According to r2SCAN+rVV10, the reaction Al* + 3 F* + 3 H(Me2amd)(g) → Al vacancy + Al(Me2amd)3(g) + 3 HF(g) (Me2amd = N,N'-dimethylacetamidinate) at a top Al atom (originally bonded to 3 F and 3 O) on fluorinated (0001)-oriented alpha-phase Al2O3, fluorine areal density 10.2×10¹⁴ cm⁻² (on a reconstructed surface, cell area 1.37 nm²) (remark: this method missed its lab check on which materials etch; the surface has many rebuilt forms, and lower ones may exist) has a total reaction energy per atom removed of 5.74 eV.
At the ωB97M-V//r2SCAN+rVV10 level, the etch reaction CuCl(s) + Hacac(g) → Cu(acac)(g) + HCl(g) of CuCl bulk phase (F-43m) (remark: only r2SCAN+rVV10 has a lab check's verdict) shows a total reaction energy per atom removed of 2.59 eV.
At the ωB97M-V//r2SCAN+rVV10 level, the reaction Sn* + 4 F* + NMe3(g) → Sn vacancy + SnF4(NMe3)(g) at a top Sn atom (originally bonded to 5 O and 1 F) on surface-fluorinated rutile-type SnO2(110) with an areal F density of 9.3 nm⁻² (cell area 1.29 nm²) (remark: not checked against measurements; sensitive to the slab's thickness) shows a total reaction energy per atom removed of 4.43 eV.
According to rev-vdW-DF2//r2SCAN+rVV10, the etch reaction LaCl3(s) + CH3SH(g) → LaCl2(SCH3)(g) + HCl(g) of LaCl3 bulk phase (P63/m) (remark: only r2SCAN+rVV10 has a lab check's verdict) has a total reaction energy per atom removed of 4.02 eV.
At the HSE06-D3(BJ)//r2SCAN+rVV10 level, the reaction Hf* + 4 F* + 3 CH3OH(g) → Hf vacancy + HfF(OCH3)3(g) + 3 HF(g) at a top Hf atom (originally bonded to 6 F; already out on the surface, 6.3 Å from its lattice site) on fluorinated monoclinic HfO2(-111), with 18.3 F per nm² (in a rebuilt form of the surface, 1.31 nm² cell) (remark: r2SCAN+rVV10 missed its lab check on which materials etch; the surface has many rebuilt forms, and lower ones may exist; the surface is metastable, as it has a lower form) shows a total reaction energy per atom removed of 3.64 eV.
At the HSE06-D3(BJ)//r2SCAN+rVV10 level, the reaction Hf* + 4 F* + 3 HI(g) → HfFI3(g) + 3 HF(g) at the added Hf atom (originally bonded to 6 F) on HfF4(100) slab with one more HfF4 unit (cell area 1.52 nm²) (remark: r2SCAN+rVV10 missed its lab check on which materials etch) shows a total reaction energy per atom removed of 2.34 eV.
According to HSE06-D3(BJ)//r2SCAN+rVV10, the reaction Zr* + 4 F* + 3 Hacac(g) → Zr vacancy + ZrF(acac)3(g) + 3 HF(g) at a top Zr atom (originally bonded to 6 F) on ZrF4 in amorphous form (cell area 1.39 nm²) (remark: r2SCAN+rVV10 missed its lab check on which materials etch; one site of one small amorphous model) has a total reaction energy per atom removed of 2.59 eV.